Calculated properties

| compound | space group | system | theory | remark | result |
|---|---|---|---|---|---|
| bare (-111) surface of monoclinic ZrO2 | - | C atom (bonded to 3 H and C; one of 2 alike) of intact adsorbed AlMe2(OiPr), coverage = 0.75/nm2 | HSE06 ΔSCF on r2SCAN+rVV10 geometries | not checked against measurements | C 1s binding energy shift relative to C bonded to 3 H and C in gas-phase AlMe2(OiPr) -0.53 eV |
| fluorinated (001) surface of monoclinic HfO2 with a bridging F coverage of 7.6 nm⁻² | - | C atom (in C5HF6O2; bonded to H and 2 C) of reacted hexafluoroacetylacetone (enol) (split into C5HF6O2 (on Hf) and H (on O)), coverage = 0.95/nm2 | PBEsol ΔSCF on r2SCAN+rVV10 geometries | not checked against measurements; one of several forms of this termination; the surface is metastable, as it has a lower form; other products may be lower | C 1s core-level shift relative to C bonded to H and 2 C in gas-phase Hhfac -1.14 eV |
| (111) surface of iridium with 25% of its fcc hollows occupied by oxygen in a 2×2 superstructure | - | C atom (bonded to 3 H and N; C-N 1.48 Å; one of 2 alike) of intact adsorbed AlH3(NMe3), coverage = 0.98/nm2 | RPBE ΔSCF on r2SCAN+rVV10 geometries | not checked against measurements; at best metastable, as a reacted form is lower | core-level C 1s binding-energy shift (relative to C bonded to 3 H and N in gaseous AlH3(NMe3), after adding the adsorbate-free surface's work function) -1.61 eV |
| (0001)-oriented β-Si3N4 with 6.0 F per nm² and 6.0 NH per nm² | - | C atom (in C2H6N; bonded to 3 H and N; one of 2 alike) of reacted Zr(NMe2)4 (split into C6H18FN3Zr (with F from the slab, with no bond to the surface) and C2H6N (on Si)), coverage = 0.67/nm2 | r2SCAN ΔSCF on r2SCAN+rVV10 geometries | not checked against measurements; other products may be lower | C 1s chemical shift relative to C bonded to 3 H and N in gaseous tetrakis(dimethylamido)zirconium, averaged over 8 such atoms -0.08 eV; initial-state part of the C 1s shift (relative to C bonded to 3 H and N in gaseous Zr(NMe2)4, a mean over 8 such atoms) 0.83 eV; final-state (screening) component of the C 1s core-level shift relative to C bonded to 3 H and one N neighbour in gaseous tetrakis(dimethylamido)zirconium, averaged over 8 such atoms -0.91 eV |
| amorphous SiO2 after drying, with 1.4 free OH/nm² and exposed, strained Si centers | - | C atom (bonded to 3 C and Ru; one of 3 alike) of intact adsorbed (2,4-dimethylpentadienyl)(ethylcyclopentadienyl)ruthenium, coverage = 0.69/nm2 | PBEsol ΔSCF on r2SCAN+rVV10 geometries | not checked against measurements; one small patch, and a learned potential made the glass; the surface is metastable, as it has a lower form | core-level C 1s binding-energy shift (relative to C bonded to 3 C and Ru in gaseous Ru(EtCp)(dmpd), a mean over 3 such atoms) 1.68 eV |
| hydroxylated β-Ga2O3(010) (5.8 terminal OH/nm², 5.8 bridging OH/nm²) | - | C atom (in C5H7O2; bonded to O and 2 C; one of 2 alike) of reacted acetylacetone (enol) (split into C5H7O2 (on Ga) and H (on O)), coverage = 0.73/nm2 | r2SCAN ΔSCF on r2SCAN+rVV10 geometries | not checked against measurements; other products may be lower | C 1s XPS chemical shift vs. C bonded to O and 2 C in gaseous acetylacetone, C–O 1.25 Å, C–C 1.43–1.50 Å -0.76 eV; initial-state part of the C 1s shift (relative to C bonded to O and 2 C in gaseous Hacac, C-O 1.25 Å, C-C 1.43 to 1.50 Å) 0.55 eV; final-state (screening) part of the C 1s shift (relative to C bonded to O and 2 C in gaseous Hacac, C-O 1.25 Å, C-C 1.43 to 1.50 Å) -1.31 eV |
| bare Mo(110) slab | - | C atom (in C8H21N2Si; bonded to N and 3 C; one of 2 alike) of reacted SiH2(NHtBu)2 (split into C8H21N2Si (on Mo) and H (on Mo)), coverage = 0.65/nm2 | RPBE ΔSCF on r2SCAN+rVV10 geometries | not checked against measurements; other products may be lower | core-level C 1s binding-energy shift (relative to C bonded to N and 3 C in gaseous SiH2(NHtBu)2, after adding the adsorbate-free surface's work function) -0.57 eV |
| bare Ge(100), with buckled dimers (p(2×2)) | - | C atom (bonded to H, 2 C and Hf; one of 5 alike) of intact adsorbed HfCp(NMe2)3, coverage 0.78 per nm² | HSE06 ΔSCF on r2SCAN+rVV10 geometries | not checked against measurements; partly dissociated, with a bond stretched by over 18%; less sure, as electrons probably drifted into a level that the hole pulls down | C 1s XPS chemical shift vs. C bonded to H, 2 C and Hf in the free HfCp(NMe2)3 molecule 0.18 eV |
| clean (1-102)-oriented α-Al2O3 surface | - | C atom (bonded to 3 H and C) of intact adsorbed EtSH, coverage = 0.82/nm2 | r2SCAN ΔSCF on r2SCAN+rVV10 geometries | not checked against measurements; at best metastable, as a reacted form is lower | Eb(C 1s) − Eb(1s of C bonded to 3 H and C in gaseous EtSH) -0.33 eV; initial-state part of the C 1s shift (relative to C bonded to 3 H and C in gaseous EtSH) 0.91 eV; final-state (screening) part of the C 1s shift (relative to C bonded to 3 H and C in gaseous EtSH) -1.24 eV |
| SiO2 on (11-20)-oriented SiC (4H polytype) | - | C atom (bonded to 1 C at 1.51 Å and 3 Si at 1.96 to 1.99 Å; 1.6 Å from the defect's centre; 5.5 Å into the 4H-SiC from the interface) at a Si vacancy (charge +2; 6.8 Å into the 4H-SiC from the interface) in a stack | PBEsol ΔSCF on HSE06 geometries | atoms' shifts narrowly missed their lab check; one small model of the interface; atoms move off their sites | C 1s core-level shift (CLS) referenced to the same atom in the defect-free cell 1.65 eV; C 1s chemical shift due to initial-state effects, relative to the same atom in the defect-free system 1.89 eV; ΔEB^final(C 1s), screening term only, vs. the same atom without the defect -0.24 eV |
| clean NiSi(010) (Pnma setting, b the shortest axis) | - | C atom (bonded to 2 H, N and C; one of 2 alike) of intact adsorbed SiH3(NEt2), coverage = 0.89/nm2 | r2SCAN ΔSCF on r2SCAN+rVV10 geometries | not checked against measurements; the thin slab distorts; the surface is metastable, as it has a lower form | core-level C 1s binding-energy shift (relative to C bonded to 2 H, N and C in gaseous SiH3(NEt2), after adding the adsorbate-free surface's work function) -0.71 eV; initial-state part of the C 1s shift (relative to C bonded to 2 H, N and C in gaseous SiH3(NEt2), after adding the adsorbate-free surface's work function) 1.56 eV; final-state (screening) part of the C 1s shift (relative to C bonded to 2 H, N and C in gaseous SiH3(NEt2), after adding the adsorbate-free surface's work function) -2.27 eV |
| hydroxylated hexagonal La2O3(0001), with 10.0 OH per nm² | - | C atom (in C7H11HfN; bonded to 3 H and N; one of 2 alike) of the adsorbed product of the step O-H* + O-Hf(C5H5)(NMe2)2* → (O)2Hf(C5H5)(NMe2)* + HNMe2 (earlier: HfCp(NMe2)3 binds at O-H and loses NMe2 as HNMe2), coverage 0.83 per nm² | PBEsol ΔSCF on r2SCAN+rVV10 geometries | not checked against measurements; one of several forms of this termination; the surface is metastable, as it has a lower form; the product may have lower forms; a little less sure, as it converged slowly | C 1s core-level shift relative to C bonded to 3 H and one N in gas-phase CpHf(NMe2)3 -0.99 eV |
| bare Co(0001) slab | - | C atom (bonded to H and 2 C, and to Co of the surface; one of 2 alike) of intact adsorbed Mo(C6H6)2, coverage = 1.19/nm2 | RPBE ΔSCF on r2SCAN+rVV10 geometries | not checked against measurements; partly dissociated, with a bond stretched by over 18% | core-level C 1s binding-energy shift (relative to C bonded to H, 2 C and Mo in gaseous Mo(C6H6)2, after adding the adsorbate-free surface's work function) -1.30 eV |
| clean GaN(10-10) surface | - | C atom (bonded to H and 2 O, and to N of the surface) of intact adsorbed HCOOH, coverage = 1.01/nm2 | r2SCAN ΔSCF on r2SCAN+rVV10 geometries | not checked against measurements; at best metastable, as a reacted form is lower | C 1s XPS chemical shift with respect to C bound to H and 2 O in gas-phase HCOOH -3.13 eV; initial-state part of the C 1s BE shift, referenced to C bonded to H and 2 O in gaseous HCOOH -0.49 eV; ΔBE_final(C 1s) vs. C bonded to H and 2 O in gas-phase HCOOH -2.64 eV |
| bare W(110) slab | - | C atom (bonded to H and 2 C, and to 2 W of the surface) of intact adsorbed tricarbonyl(1,3-cyclohexadiene)ruthenium, coverage = 0.88/nm2 | r2SCAN ΔSCF on r2SCAN+rVV10 geometries | not checked against measurements; partly dissociated, with a bond stretched by over 18% | core-level C 1s binding-energy shift (relative to C bonded to H, 2 C and Ru in gaseous Ru(chd)(CO)3, 1.41, 1.43 and 2.19 Å from its heavy neighbours, after adding the adsorbate-free surface's work function) -1.56 eV; initial-state part of the C 1s shift (relative to C bonded to H, 2 C and Ru in gaseous Ru(chd)(CO)3, 1.41, 1.43 and 2.19 Å from its heavy neighbours, after adding the adsorbate-free surface's work function) 1.03 eV; final-state (screening) part of the C 1s shift (relative to C bonded to H, 2 C and Ru in gaseous Ru(chd)(CO)3, 1.41, 1.43 and 2.19 Å from its heavy neighbours, after adding the adsorbate-free surface's work function) -2.59 eV |
| clean MgO(100) surface | - | C atom (bonded to 3 H and C; one of 4 alike) of intact adsorbed SiH2(NEt2)2, coverage = 0.57/nm2 | HSE06 ΔSCF on r2SCAN+rVV10 geometries | not checked against measurements | C 1s CLS referenced to C bonded to 3 H and C in the free SiH2(NEt2)2 molecule -0.73 eV |
| H-terminated Si(111) (one H per top-layer Si atom) | - | C atom (in C5H3F6O2; bonded to 3 F and C; one of 2 alike) of reacted hexafluoroacetylacetone (enol) (turned into C5H3F6O2 (with H from the slab, on Si)), coverage = 0.87/nm2 | HSE06 ΔSCF on r2SCAN+rVV10 geometries | not checked against measurements; other products may be lower; less sure, as electrons probably drifted into a level that the hole pulls down | C 1s chemical shift relative to C bonded to 3 F and C in gas-phase Hhfac, mean of 2 such atoms -1.91 eV |
| BN | F-43m | C on B's site next to Mg on B's site, charge -2, atom: C with 3 N at 1.41 to 1.53 Å and 1 B at 1.59 Å, part of the defect | HSE06 ΔSCF on r2SCAN geometries | such values missed their lab check | C 1s core-level binding energy shift relative to substitutional C on the N site in charge state -1 4.61 eV |
| fluorine-terminated anatase TiO2(101) (5.2 terminal F/nm², 5.2 bridging F/nm²) | - | C atom (bonded to 3 H and C; C-C 1.49 Å) of intact adsorbed acetylacetone (enol), coverage = 0.86/nm2 | r2SCAN ΔSCF on r2SCAN+rVV10 geometries | not checked against measurements; a bond of the surface opens | C 1s BE shift from Hacac vapor (reference atom: C bonded to 3 H and C, heavy-neighbor distance 1.50 Å) 0.68 eV; initial-state part of the C 1s shift (relative to C bonded to 3 H and C in gaseous Hacac, 1.50 Å from its heavy neighbour) 1.88 eV; final-state (screening) part of the C 1s shift (relative to C bonded to 3 H and C in gaseous Hacac, 1.50 Å from its heavy neighbour) -1.20 eV |
| fluorinated wurtzite ZnO(10-10), with 11.9 F per nm² | - | C atom (bonded to H, N and C; one of 2 alike) of intact adsorbed pyridine, coverage 0.75 per nm² | HSE06 ΔSCF on r2SCAN+rVV10 geometries | not checked against measurements; the surface is metastable, as it has a lower form; a bond of the surface opens | C 1s CLS vs. C bound to H, N and another C in gas-phase C5H5N 1.27 eV |
| bare cubic TaN(100), distorted | - | C atom (bonded to 3 H and N; one of 4 alike) of intact adsorbed W(NtBu)2(NMe2)2, coverage 0.65 per nm² | PBEsol ΔSCF on r2SCAN+rVV10 geometries | not checked against measurements; the thin slab distorts; the surface is metastable, as it has a lower form; the slab is probably too thin, so it may be 0.4 eV off; at best metastable, as a reacted form is lower; a bond of the surface opens | core-level C 1s binding-energy shift (relative to C bonded to 3 H and N in gaseous W(NtBu)2(NMe2)2, after adding the adsorbate-free surface's work function) -1.48 eV |